Calculated properties

Ti<sub>3</sub>Co<sub>2</sub>Al<sub>3</sub> (P-62m) by PET-OMat-S (machine-learned potential) => VRH shear modulus G 67.31 GPa, E<sub>VRH</sub> 172.0 GPa, elastic tensor component C<sub>11</sub> 228.2 GPa, elastic tensor component C<sub>12</sub> 87.28 GPa, elastic tensor component C<sub>13</sub> 88.86 GPa, elastic tensor component C<sub>33</sub> 178.9 GPa
Sn<sub>2</sub>N<sub>2</sub>BrI (Pmm2) by PET-OMAD-S+D3(BJ) (machine-learned potential) => VRH shear modulus G 29.62 GPa, E<sub>VRH</sub> 73.69 GPa, VRH Poisson's ratio 0.244